DFT results

Task: estimate the r2SCAN+rVV10 result for Rb$_{2}$(O$_{2}$)Br [#12].
Answer: formation energy relative to the convex hull 25 meV per atom, cohesive energy per atom 3.13 eV atom⁻¹ and volumetric mass density 3.37 g/cc

Task: estimate the DFT (r2SCAN) result for La$_{3}$ScIr$_{8}$ intermetallic [#160].
Answer: Sc-site V$_{zz}$ -0.61 ×10²¹ V/m², EFG asymmetry (Sc) 0.00, absolute value of eQV_zz/h at the scandium nucleus 3.24 MHz and highest Sc NQR frequency 0.695 MHz

Task: estimate the r2SCAN+rVV10 result for Ba$_{2}$NiIr intermetallic [#160].
Answer: average volume of barium atoms by Bader partitioning 42.6 Å^3, average volume of nickel atoms by Bader partitioning 17.7 Å^3 and average volume of iridium atoms by Bader partitioning 27.9 Å^3

Q: What does DFT (r2SCAN) give for Ca$_{3}$Ag$_{2}$Sn intermetallic [#164]?
A: The calculated band gap including spin-orbit coupling is 0.00 eV.

Q: What does DFT (r2SCAN) give for BeP2O6 [C2221]?
A: The electron effective mass along a is 0.57 m0, the m$_{e}$*[001] is 0.60 m0 and the electron effective mass along the b axis is 0.60 m0.

Task: estimate the DFT (r2SCAN) result for Na3MgHP2O8 [P-1].
Answer: elastic tensor component C$_{44}$ 39.4 GPa, elastic tensor component C$_{55}$ 47.8 GPa, elastic tensor component C$_{66}$ 50.4 GPa, elastic tensor component C$_{14}$ 4.0 GPa, elastic tensor component C$_{15}$ 7.4 GPa and elastic tensor component C$_{16}$ 5.5 GPa

Q: What does r2SCAN+rVV10 shifted to the HSE06 gap give for the bismuth scandium bromide BiScBr$_{6}$ [#5]?
A: The photon energy at which the direct absorption coefficient reaches 1 μm⁻¹ is 4.21 eV, the calculated offset of the absorption onset above the band gap is 0.06 eV, the photon energy at which the direct absorption coefficient reaches 10 μm⁻¹ is 4.24 eV, the direct-transition absorption coefficient α(589 nm) is 0.00 per μm and the photovoltaic efficiency limit of a 0.5 μm film from direct optical transitions is 0.0 %.

Q: What does r2SCAN+rVV10 give for Pd$_{2}$TeSe$_{3}$ [#12]?
A: The formation energy is -0.32 eV atom⁻¹.

Q: What does DFT (r2SCAN) give for Am$_{2}$Pd$_{2}$Zn intermetallic [#71]?
A: The Am spin moment magnitude (with SOC) is 6.26 μB and the net spin moment with SOC is 13.92 μB per formula unit.

Task: estimate the hybrid DFT (HSE06) result for the vanadium fluoride VF$_{4}$ [#65].
Answer: calculated energy band gap 3.95 eV

Q: What does r2SCAN+U give for Ag$_{2}$Co$_{3}$(P$_{2}$O$_{7}$)$_{2}$ [#2]?
A: The n(Ag 4d) per atom summed over filled states is 9.9, the VBM-referenced center of mass of the occupied Ag 4d partial DOS is -1.39 eV, the n(Co 3d) per atom summed over filled states is 7.2, the VBM-referenced center of mass of the occupied Co 3d partial DOS is -2.57 eV, the n(P 3p) per atom summed over filled states is 1.1 and the VBM-referenced center of mass of the occupied P 3p partial DOS is -6.26 eV.

Task: estimate the DFT (r2SCAN) result for the tantalum rhodium germanide TaRhGe [#216].
Answer: n(Ge 4p) per atom summed over filled states 3.1 and VBM-referenced center of mass of the occupied Ge 4p partial DOS -2.74 eV

Q: What does DFT (r2SCAN) give for Nb$_{12}$VAl$_{3}$ intermetallic [#47]?
A: The Curie point T$_{c}$ is 110 K, the magnetic ordering temperature in the mean-field approximation is 175 K, the Curie–Weiss temperature is 175 K and the energy span of the magnon dispersion is 201 meV.

Q: What does DFT (r2SCAN) give for Sc$_{5}$Ni$_{4}$Ga intermetallic [#123]?
A: The Fermi-level DOS projected onto Sc 3d orbitals (per eV per Sc atom) is 0.55, the Fermi-level DOS projected onto Ni 3d orbitals (per eV per Ni atom) is 0.49, the Fermi-level DOS projected onto Ga 4s orbitals (per eV per Ga atom) is 0.025 and the Fermi-level DOS projected onto Ga 4p orbitals (per eV per Ga atom) is 0.27.

Q: What does r2SCAN+rVV10 shifted to the HSE06 gap give for Na2LiAsBr6 [R3]?
A: The RI at 589 nm (polarization ⊥ c) is 2.17 and the refractive index along the c axis at 589 nm is 2.14.

Q: What does r2SCAN+rVV10 shifted to the HSE06 gap give for the strontium gallium aluminum selenide Sr$_{2}$GaAlSe$_{5}$ [#36]?
A: The calculated offset of the absorption onset above the band gap is 0.29 eV, the photon energy at which the direct absorption coefficient reaches 10 μm⁻¹ is 3.52 eV, the direct-transition absorption coefficient α(589 nm) is 0.00 per μm and the photovoltaic efficiency limit of a 0.5 μm film from direct optical transitions is 12.0 %.

Q: What does DFT (r2SCAN) give for Sc12Cu5Sn [Immm]?
A: The unscreened plasma frequency is 1.29 eV, the √⟨v_F²⟩ is 1.51 ×10⁵ m/s, the ρ$_{0λ}$ product is 51.9 ×10⁻¹⁶ Ω m², the smallest intraband plasma frequency is 1.03 eV, the ω$_{p}$,max is 1.45 eV and the ρλ product along the best axis is 43.3 ×10⁻¹⁶ Ω m².

Task: estimate the DFT (r2SCAN) result for the calcium zirconium tantalum nitride Ca$_{2}$ZrTaN$_{4}$ [#10].
Answer: unscreened plasma frequency 4.40 eV, √⟨v_F²⟩ 6.94 ×10⁵ m/s, ρ$_{0λ}$ product 18.0 ×10⁻¹⁶ Ω m², smallest intraband plasma frequency 4.08 eV, ω$_{p}$,max 4.72 eV and ρλ product along the best axis 16.2 ×10⁻¹⁶ Ω m²

Task: estimate the r2SCAN+rVV10 result for CuAgGa$_{2}$Po$_{2}$Se$_{2}$ [#5].
Answer: Cu-site V$_{zz}$ -2.40 ×10²¹ V/m², EFG asymmetry (Cu) 0.01, absolute value of eQV_zz/h at the copper nucleus 12.8 MHz, highest Cu NQR frequency 6.39 MHz, Ag-site V$_{zz}$ -5.10 ×10²¹ V/m² and EFG asymmetry (Ag) 0.47

Q: What does DFT (r2SCAN) give for La$_{5}$Pt$_{4}$Au intermetallic [#71]?
A: The n(La 5d) per atom summed over filled states is 2.0, the centroid of the occupied La 5d PDOS (E$_{F}$ = 0) is -2.81 eV, the n(La 4f) per atom summed over filled states is 0.2, the centroid of the occupied La 4f PDOS (E$_{F}$ = 0) is -2.55 eV, the n(Pt 5d) per atom summed over filled states is 9.0 and the centroid of the occupied Pt 5d PDOS (E$_{F}$ = 0) is -3.47 eV.

Q: What does r2SCAN+rVV10 give for the potassium magnesium zinc bromide KMgZnBr$_{5}$ [#15]?
A: The average electron effective mass is 0.35 m0.

Task: estimate the DFT (r2SCAN) result for the barium cerium palladium sulfide BaCe$_{2}$PdS$_{5}$ [#140].
Answer: shortest Pd–S bond length 2.38 angstrom, shortest Ce–S bond length 2.68 angstrom and shortest Ba–S bond length 3.40 angstrom

Q: What does DFT (r2SCAN) give for the actinium indium plutonium oxide AcInPuO$_{6}$ [#163]?
A: The J$_{s}$ is 0.16 T.

Task: estimate the DFT (r2SCAN) result for TaIr$_{2}$Cu intermetallic [#139].
Answer: average volume of tantalum atoms by Bader partitioning 11.7 Å^3, average volume of iridium atoms by Bader partitioning 17.8 Å^3 and average volume of copper atoms by Bader partitioning 10.6 Å^3